Computed values

compound; space group; case; theory; remark; result
Rh grown on Rh(100) by thermal MeCpRh(CHD)/O₂ ALD; -; doses: 10 Pa for 2 s then 100 Pa for 10 s, with 5 s purges, chd: 1,3-cyclohexadiene; a mean-field microkinetic model on rev-vdW-DF2 (worse than guessing on published processes); "this model missed its lab check; the model has no sink for the precursor's carbon, so any that stays limits growth; no sign that the precursor is stable; saturation is unsure, as dense layers rebuild the surface; the precursor may go on decomposing, so the real window may end far lower; the film may be impure"; ALD window upper limit (scan range 50–400 °C) 400 °C
hydroxylated monoclinic HfO2(-111), with 2.3 terminal OH and 2.3 bridging OH per nm²; -; "Si atom (in SiH3; bonded to 3 H, and to 2 O of the surface) of the adsorbed product of the step O-H* + SiH3(NSi2H6) → O-SiH3* + disilazane, coverage 0.76 per nm²"; r²SCAN+rVV10; the product may have lower forms; "d_min(Si–H) 1.48 Å; longest Si–H bond 1.72 Å; minimum Si–O bond distance to the substrate 1.64 Å; max. Si-O bond length (adsorbate-substrate) 1.71 Å; z − z(top heavy atom of the adsorbate-free surface) 0.2 Å"
transition state of the gas-phase protolysis NiCp(NO) + N2H4 → Ni(NH2NH)(NO) + CpH; -; reaction path with spin multiplicity 1; ωB97X-D3(BJ); spin-contaminated; "Ni-C distance (breaking bond) 2.19 Å; Mayer bond order of the breaking Ni–C bond 0.67; H-N distance (breaking bond) 1.57 Å; Mayer bond order of the breaking H–N bond 0.24; distance between the Ni and N atoms of the bond being made 1.89 Å; Mayer bond index for the forming Ni-N bond 0.73"
germanium (111) surface, fully hydrogen-terminated with one H per top Ge atom, after adsorbing 4.8 HCl per nm²; -; removal of one surface atom as GeCl4(g), 1.25 nm² slab cell; r²SCAN+rVV10; "not checked against measurements; a rebuilt layer, which a real surface needn't reach; an upper bound"; ΔE_rem (minimum over sites found, any ligands supplied by the surface) 3.57 eV
amorphous In-Ga oxide (In:Ga = 1:5); -; "In atom (bonded to 6 O; 3.76 Å from the defect) at an O vacancy holding one H (charge +1; as H on metal; the missing O was bonded to 3 Ga; nearest metals Ga at 1.9 Å, Ga at 2.1 Å, Ga at 2.4 Å, Ga at 3.4 Å and Ga at 3.6 Å)"; r2SCAN; "not checked against measurements; a learned potential made the glass; includes a lasting rearrangement of the glass; without the cell's charged background, about 0.2 eV higher per unit of positive charge; with the core hole its sign may differ"; "initial-state indium 1s core-electron binding energy minus its mean value in the film without defects -0.13 eV; In 1s BE shift (initial state only, same atom, defective minus pristine) 0.25 eV"
amorphous gallium-zinc oxide (1:5 Ga:Zn); -; "Zn atom (bonded to 4 O; 2.57 Å from the defect) at an O vacancy holding two H (charge +2; as one H on metal and a hydroxyl; the missing O was bonded to 2 Ga and 1 Zn; nearest metals Ga at 1.7 Å, Zn at 2.0 Å, Ga at 2.9 Å, Zn at 3.0 Å and Ga at 3.3 Å)"; LAK on r²SCAN geometries; "such values missed their lab check; a learned potential made the glass"; ⁶⁷Zn quadrupolar coupling constant C_Q 27.7 MHz
O-site F in amorphous In-Zn mixed oxide ([In]:[Zn] = 1:3); -; q=+1, fluoride F with d(F–In) = 2.16, 2.31 Å and d(F–Zn) = 2.46 Å; r2SCAN; a learned potential made the glass; "highest harmonic vibrational frequency of the defect atoms (host fixed) 352 cm-1; Bader charge of that F -0.81 e"
zinc-blende GaAs; F-43m; interstitial Ta, net spin 2 μB at charge +1 and 1 μB at charge 0; HISS; this method missed its lab check; "(0/+) defect level above the top of the valence band 1.55 eV; (0/+) defect level below the bottom of the conduction band 0.17 eV"
bare InAs(110) surface; -; "reaction H2S(g) → SH* + H* (dissociative adsorption; SH goes to the In atom and H to the As atom) at two bonded surface atoms (bare In and bare As), in-plane supercell area 1.57 nm²"; ωB97M-V//r²SCAN+rVV10; not checked against measurements; "adsorption energy before reaction (negative if bound) -0.72 eV; E_rxn (product vs. separated reactants) -0.85 eV"
an extra Mo atom in amorphous Y2O3; -; charge +6, Fermi level at mid-gap, mean over cells' lowest sites; r2SCAN; "not checked against measurements; a learned potential made the glass; the glass settled further in some cells"; "solution energy with respect to elemental bulk Mo 2.54 eV; solution energy relative to an isolated Mo atom -3.07 eV"
a parallel bilayer of GaS midway between AbbA BccB and AbbA CaaC stacking; -; under a vertical pressure of 1 GPa, sites lettered from the bottom, anions in capitals; LDA; not checked against measurements; "energy/enthalpy difference from AbbA BccB stacking 21.92 meV per unit cell; interlayer gap Δz between the interfacial atomic planes 2.982 Å"
fourth intermediate in the aqueous cleavage of the Si-O bond of SiF3-OHf(OH)3 (a cluster model of a silicate of Hf) by water; -; "3 further explicit waters, in pure water, associative path; at this point: adduct"; B3LYP-D4/C-PCM; -; silicon–oxygen separation along the bond to the leaving group 1.863 Å
BN; F-43m; C on B's site next to C on B's site, charge 0, C2v symmetry, atom: one of the defect's two C, with 3 N and 1 C as neighbours; r2SCAN; -; "single-atom spring constant k_max along the stiffest direction with all other atoms clamped 49.0 eV/Å²; second-largest eigenvalue of the single-atom Hessian (all other atoms frozen) 48.0 eV/Å²; on-site force constant along the softest direction (all other atoms fixed) 28.9 eV/Å²"
4H-SiC; P63mc; Ga on Si's site next to interstitial O, 4H polytype, charge 0, Cs symmetry, local vibrational mode: the 2nd highest of 2, mostly of atoms other than the defect's O; r2SCAN; -; "mode KE fraction on one C (1.36 Å from defect O) 0.77; squared amplitude of the normalized mass-weighted eigenvector on a nearby Si atom (larger value of 2 such atoms) 0.10; fraction of the mode's kinetic energy on a nearby Si atom (smaller contribution of 2 such atoms) 0.10"
Zr at the coincidence interface of Rh(111) with N-terminated TiN(111); -; one solute atom per 1.00 nm², matched at 16:13 surface cells, rotated by 13.9°, TiN strained by -0.4% and -0.4%; r2SCAN; "not checked against measurements; an idealized interface, with no sites tried inside the TiN; the host has moments that may be an artifact"; ΔE_seg (free surface) for a solute moving from a bulk Rh substitutional site onto the Rh fracture surface, negative if bound -0.32 eV
Br adatom on a freestanding 2H-MoTe₂ monolayer; -; -; r²SCAN+rVV10; not checked against measurements; neutral-state formation energy with the Br chemical potential set to elemental solid Br 0.30 eV
the reaction NO* → N* + O* on Al-terminated NiAl(100); -; -; harmonic transition-state theory on rev-vdW-DF2; this method missed its lab check on barriers; "log₁₀ of the forward rate constant k_f (s⁻¹) at 200 °C 12.8; log₁₀ of the forward rate constant k_f (s⁻¹) at 300 °C 12.8; log₁₀ of the forward rate constant k_f (s⁻¹) at 400 °C 12.9; 300 °C reverse rate constant per site at unit coverages, log10(k/s⁻¹) -11.2"
amorphous indium gallium zinc oxide with an atomic ratio of In:Ga:Zn = 1:3:2; -; O atom (bonded to 3 Ga at 1.83 to 1.96 Å), defect-free, melt-quenched sample 8; HSE06 on r²SCAN geometries; "such values missed their lab check; a learned potential made the glass"; electric quadrupole coupling constant C_Q of the O-17 nucleus -3.71 MHz
aluminum nitride; -; Mo_Al, charge -1, spin 2, about C1 symmetry, nucleus: Mo with 4 N at 2.11 to 2.18 Å, part of the defect and with the most spin; DD-PBE0 on HSE06 geometries; not checked against measurements; ⁹⁵Mo quadrupolar coupling constant C_Q -11.7 MHz
I41/amd TiO₂ (anatase) as a freestanding (101) slab 6 cation layers thick; -; unpassivated slab, 2×1 in-plane supercell, 2 Gd in place of Ti and 1 missing O per 39 Å², dopants in the second cation plane; one-shot HSE06 on r²SCAN+rVV10 orbitals and geometries; not checked against measurements; solution energy (taking up bixbyite Gd2O3 and giving off rutile TiO2) 0.834 eV per Gd
the reaction N2O* → NO* + N* on Ir(111) precovered with 1.9 (EtCp) per nm²; -; 1.61 nm² cell; harmonic transition-state theory on r²SCAN+rVV10//rev-vdW-DF2; "the same calculation in rev-vdW-DF2 missed its lab check on clean surfaces' barriers; the layer rearranges into a lower form than its reference"; 300 °C reverse rate constant per site at unit coverages, log10(k/s⁻¹) -2.0
hexagonal La2O3; P-3m1; Fe on La's site, net spin 5 μB at charge 0 and 4 μB at charge -1; DD-r²SCAN; -; "(-/0) defect level above the top of the valence band 3.71 eV; (-/0) defect level below the bottom of the conduction band 2.32 eV"
HZO; P2₁; Feᵢ, ordered phase of the alloy; r2SCAN; -; "nearest-neighbour Fe–O distance, charge state +5 1.81 Å; nearest-neighbour Fe–O distance, charge state +4 1.82 Å; nearest-neighbour Fe–O distance, charge state +3 1.84 Å; nearest-neighbour Fe–O distance, charge state +1 1.91 Å; nearest-neighbour Fe–O distance, charge state -1 1.93 Å; nearest-neighbour Fe–O distance, charge state -2 1.89 Å"
one Co adatom at the triangular-microfaceted B step of the Pd(111) surface; -; -; r²SCAN+rVV10; "this method missed its lab check on barriers; the adatom is metastable, as it's lower once it enters or rearranges the surface; the slab's magnetism may be an artefact"; "terrace migration energy for hopping, upper terrace 0.136 eV; ledge diffusion barrier, hopping at the foot of the step 0.367 eV; E_hop for descent over the step (from the upper edge) 0.681 eV; ESB for a descending hop (descent transition state relative to terrace transition state) 0.595 eV; step-edge exchange barrier for downward transport, referenced to the adatom at the upper edge 0.166 eV; excess energy of the exchange-descent transition state over the terrace-diffusion transition state 0.081 eV"
silicon; -; Au_Si-Naᵢ associate, net magnetization 0 μB (q = 0), 1 μB (q = -1), metastable geometry for q = 0; DD-r²SCAN + one-dimensional multiphonon theory with HSE06 coupling; "the spin is unsure; a lower electronic state was found; the carrier changes its orbital on the way; other routes probably dominate; such values missed their lab check badly, and real capture can be far faster"; direct multiphonon electron capture cross-section at 300 K, charge state 0 9.5e-21 cm²
gas-phase ligand exchange SiH(N(CH3)2)3 + Al(CH3)3 → SiH(CH3)(N(CH3)2)2 + Al(N(CH3)2)(CH3)2; -; -; ωB97X-D3(BJ); -; "reaction entropy ΔS_r (298 K, 1 bar) 7.6 J/(mol K); ZPE correction to ΔH_rxn 4.4 kJ mol⁻¹"
β-phase Si₃N₄ (0001) surface with areal densities of 6.0 NH₂/nm² and 6.0 NH/nm²; -; band of the symmetric N-H stretch of weakly hydrogen-bonded NH2 bonded to Si (6 modes per cell) at the reacting site before the step N-H* + HfBr4 → N-HfBr3* + HBr, 1.5 nm² per periodic cell; PBEsol; -; mean length of the bonds involved in the stretch 1.023 Å
AlI₃(ads) → AlI₂(ads) + I(ads) on Al-terminated Al₃Ti(110), CH₃CH(CH₃)O-precovered at 3.6 nm⁻²; -; slab cell with a surface area of 1.4 nm²; r²SCAN+rVV10//rev-vdW-DF2; "the same calculation in rev-vdW-DF2 missed its lab check on clean surfaces' barriers; the layer rearranges into a higher form than its reference, and a lower one may exist; an adsorbed state may be short-lived; it may split as it lands; the saddle has no imaginary mode on a rigid slab; the top lies below the separated reactants or products"; barrier height from the adsorbed reactant to the transition state -0.03 eV
gaseous Ru(NH2)(hfac)(CO)2⁻; -; doublet, anion of: amidodicarbonyl(hexafluoroacetylacetonato)ruthenium; ωB97X-D3(BJ); -; "distance between Ru and N 2.028 Å; shortest center-to-ligand Ru-O distance 2.172 Å; maximum centre-to-ligand Ru–O distance 2.418 Å; shortest center-to-ligand Ru-C distance 1.828 Å; maximum centre-to-ligand Ru–C distance 1.882 Å; C–Ru–C angle 91 °"
gaseous PtMe3(NH2); -; name: amidotrimethylplatinum; binary-encounter-Bethe (BEB) theory on G0W0 levels//ωB97X-D3(BJ); not checked against measurements; "total ionisation cross section σ_ion for 10 eV electrons 0.484 Å²; total ionisation cross section σ_ion for 12 eV electrons 1.58 Å²; total ionisation cross section σ_ion for 15 eV electrons 3.99 Å²; total ionisation cross section σ_ion for 20 eV electrons 8.75 Å²; total ionisation cross section σ_ion for 30 eV electrons 15.1 Å²; total ionisation cross section σ_ion for 50 eV electrons 19.9 Å²"
2H-MoTe2 (P63/mmc) with Nb on 2% of the Mo sites (2.6×10²⁰ cm⁻³); -; bulk layered crystal, periodic array of neutral dopants, at the undoped r2SCAN+rVV10 lattice, no spin-orbit coupling; TASK on r²SCAN+rVV10 geometries; "the same calculation in HSE06 missed its lab check; the sampled k-points may miss some valleys"; "optical bandgap increase of the undoped host with as many holes in a homogeneous neutralizing background 0.057 eV; hole optical mass in the jellium-doped pure host at equal carrier density 1.10 m0; unscreened plasma frequency ħω_p (undoped host, same hole density, compensating jellium) 0.571 eV"
Ag at the Mo/TiN coincidence phase boundary, (110) plane of Mo against the N-terminated (111) plane of TiN; -; substituting on the most compressed Mo site, one solute atom per 0.98 nm², matched at 14:13 surface cells, rotated by 0.8°, TiN strained by 0.2% and -2.7%; r2SCAN; "not checked against measurements; an idealized interface, with no sites tried inside the TiN"; E_seg relative to a substitutional site in bulk Mo (negative if bound) 0.44 eV